According to r2SCAN+rVV10//rev-vdW-DF2, RuO(tmm) adsorbed on Ru(10-11) (tmm: trimethylenemethane) (remark: the same calculation in rev-vdW-DF2 missed its lab check) has a formation energy relative to Ru(s), CH4(g), H2O(g) and H2(g) of 2.45 eV.

At the r2SCAN+rVV10 level, single Cd atom on unsupported graphene with a six-carbon pore, one hexagon in size, whose 6 pore-edge atoms are substituted by O (remark: not checked against measurements) shows a ΔE‡ for passage through the sheet, relative to the landing site of 0.63 eV.

At the HSE06 ΔSCF on r2SCAN+rVV10 geometries level, a C atom (in C13H17Hf; bonded to 3 C and Hf; one of 2 alike) of the adsorbed product of the step O-H* + Hf(MeCp)2Me(OMe) → O-Hf(MeCp)2Me* + MeOH on α-cristobalite SiO2 (101) with silanol number αOH = 4.9 nm⁻² (single silanols) (0.61 nm⁻² coverage) (remark: not checked against measurements; the product may have lower forms) shows a core-level C 1s binding-energy shift (relative to C bonded to 3 C and Hf in gaseous Hf(MeCp)2Me(OMe)) of 0.26 eV.

According to rev-vdW-DF2//r2SCAN+rVV10, the removal of one surface atom as SiCl(g) on H-capped Si(100)-(2×1) dimer surface, one H per dimer atom, after Cl substitution of 6.8 H per square nanometre (simulation cell with a 1.18 nm² cross-section parallel to the surface) (remark: not checked against measurements; an upper bound) has a ΔE_rem (minimum over sites found, any ligands supplied by the surface) of 5.73 eV.

According to r2SCAN-D4//ωB97X-D3(BJ), neutral loss of PH3 on electron ionization of gaseous SnF4(PH3) (products: SnF4⁺ + PH3 + 2 e⁻) (remark: not checked against measurements) has a thermochemical onset at 0 K of 14.25 eV.

According to rev-vdW-DF2, the reaction cyclo[CH2CH2CHCHCH]* → CpH* + H* on Si-terminated C54-TiSi2(111) (remark: not checked against measurements) has a reaction energy at infinite separation of the adsorbed species of 0.25 eV.

According to optB88-vdW//rev-vdW-DF2, the reaction CoCp2(g) + 5 H2(g) → Co(s) + 2 CH3CHCH2(g) + 2 C2H4(g) (remark: this method missed its lab check, putting depositions too far uphill) has an electronic contribution to the reaction energy of -2.13 eV, a Gibbs reaction energy at 200 °C, all gases at 1 bar each of -0.79 eV, a Gibbs reaction energy at 300 °C, all gases at 1 bar each of -0.68 eV and a Gibbs reaction energy at 400 °C, all gases at 1 bar each of -0.55 eV.

According to r2SCAN meta-GGA, interstitial H in a non-crystalline In-Ga-Zn mixed oxide (In:Ga:Zn = 5:1:3 by moles of metal) (Zn–H configuration (1.74 Å), 2.42 Å between H and the closest O, charge state q = 0) (remark: a learned potential made the glass) has a QB(H) of -0.10 e.